Calculated properties

compound	space group	method	r2SCAN-calculated ε_inf	experiment
CsAu(SeO4)2	C2/m	DFT-r2SCAN	3.25	-
LiBO2	Cc	DFT-r2SCAN	2.80	-
Ra2HgWO6	Fm-3m	DFT-r2SCAN	5.05	-
BaBe2(BO3)2	Fddd	DFT-r2SCAN	2.82	-
BeSnF4	P4/n	DFT-r2SCAN	2.75	-
Ba2SrCl6	P-6	DFT-r2SCAN	3.11	-
LiScSi2O6 clinopyroxene	C2/c	DFT-r2SCAN	2.97	-
bromellite (BeO)	-	DFT-r2SCAN	2.95	electronic permittivity = 3 (optical dielectric constant)
Al2Si3O8F2	P1	DFT-r2SCAN	2.36	-
Li3PS4	Pmc21	DFT-r2SCAN	3.90	-
Pd3P2S8	P-3m1	DFT-r2SCAN	6.45	-
RbCuZrS3	Cmcm	DFT-r2SCAN	7.06	-